Computed values

Boltzmann equation in r²SCAN, with Se's mass set to 32.1 gives tetragonal Mg2SeS (No. 115) (temperature: 300, mass of: Se, mass: 32.1) a Tr(κ_ph)/3 at room temperature from the phonon Boltzmann equation at the r2SCAN level, with one atomic species assigned a different mass of 31.94 W/mK, a largest principal value of the r2SCAN BTE lattice thermal conductivity tensor at room temperature with the mass of one element artificially altered of 32.99 W/mK, a smallest principal component of the lattice thermal conductivity tensor at room temperature from the Boltzmann transport equation with r²SCAN and a modified mass for one element of 29.84 W/mK, a κ_lat anisotropy ratio (max/min) at room temperature from the r2SCAN phonon BTE with mass substitution on a single element of 1.11, a r2SCAN BTE isotope-pure κ_ph at room temperature, averaged over directions, with one element assigned a different mass of 33.89 W/mK and a mean phonon Γ/ω at room temperature (r2SCAN BTE, atomic mass of one species altered) of 0.69 %.
r²SCAN+U predicts that Mg3Fe2O7 (Cmc21) has a max. atomic moment of 3.31 μ_B, a μ_0M_s of 0.00 T and a magnetic energy difference ΔE = E_other − E_FM (lowest-energy other order) of -14 meV per magnetic atom.